Calculated properties

r²SCAN+rVV10//rev-vdW-DF2 predicts that the reaction Co(PF3)* → Co* + PF3* on Co/Si-terminated CoSi(100) precovered with 15.4 Si per nm² (1.17 nm² cell) (remark: this method puts whole depositions too far uphill; the surface itself rearranges; the layer rearranges into a higher form than its reference, and a lower one may exist; the slab's lower magnetic state isn't used) has an energy change of the surface reaction, each species adsorbed on its own of 0.58 eV.
transition-state theory on optB88-vdW//r²SCAN+rVV10 gives the reaction O-H* + MoCl5 → O-MoCl4* + HCl at a full inhibitor layer of bis(dimethylamino)dimethylsilane (bound by SiMe2(NMe2)2 + 2 H* → SiC4H13N* + C2H7N; 2.0 per nm²), less one molecule per cell, on amorphous WO3 with 4.1 OH per nm² (a model of tungsten's native oxide) (1.46 nm² cell, gas at 10 Pa) (remark: not checked against measurements; a product has no bond to the surface, and might desorb; a structure isn't fully relaxed; a surface atom is drawn up, over an unknown barrier; from a constrained structure, not a true saddle; one patch of a glass that a learned potential made; with estimated vibrations) a log10 of the net rate per site in s⁻¹ at 250 °C, ignoring competing reactions of 4.1, a log10 of the net rate per site in s⁻¹ at 400 °C, ignoring competing reactions of 4.1 and a log10 of the net rate per site in s⁻¹ at 550 °C, ignoring competing reactions of 4.0.
ωB97M-V//ωB97X-D3(BJ) predicts that the gas-phase dissociation NbFCl4⁻ → NbCl4 + F⁻ (remark: not checked against measurements) has a fragmentation energy at 0 K of 4.47 eV.
r²SCAN+rVV10 gives the band of the Si-H stretch of SiH2 bonded to two Si (4 modes per cell) at the reacting site before the step H* + H* → H2(g) (with both atoms from the first of two neighbouring top atoms that aren't dimerised (SiH-H and SiH-H); each site atom also has an outer H) on Si(001)(2×1)-H (2.4 nm² cell) a mean length of the bonds involved in the stretch of 1.490 angstrom and a Cartesian harmonic force constant k coupling the two atoms along their bond of 16.1 eV/Å².